Computed values

Formula; System; Theory; Remark; d_avg of the bonds involved in the stretching mode [Å]
hydroxylated (101) face of α-cristobalite SiO2 with 4.9 OH nm⁻² present as single silanols; "band of the antisymmetric C-H stretch of CH3 bonded to N (the highest in wavenumber of 3 such; one mode per cell) at the reacting site after the step O-H* + Hf(NEtMe)4 → O-Hf(NEtMe)3* + HNEtMe, cell area 1.6 nm²"; rev-vdW-DF2; the product may have lower forms; 1.098
H/Si(100)-(2×1) at 1 ML coverage (one H on each dimerized Si); "band of the C-H stretch of CH2 bonded to two C (mixed with the antisymmetric C-H stretch of CH2 bonded to C and Si; one mode per cell) at the reacting site after the step Si-H* + Si(nPr)Cl3 → Si-Si(nPr)Cl2* + HCl, cell area 1.2 nm²"; rev-vdW-DF2; the product may have lower forms; 1.105